Na5Ti2S6 (space group C2/c) by r2SCAN meta-GGA => valence band edge splitting ΔE$_v$ between spin channels 1.42 eV, CBM offset between the two spin channels 0.21 eV
K4AtBr3 (space group Cmmm) by r2SCAN+rVV10 shifted to the HSE06 gap => zero-frequency electronic refractive index 1.67, electronic part of the relative permittivity (ε$_{el}$) 2.81, refractive index at 589 nm 1.71, Δn(λ → ∞) 0.002, birefringence Δn at 589 nm 0.003, Abbe no. 30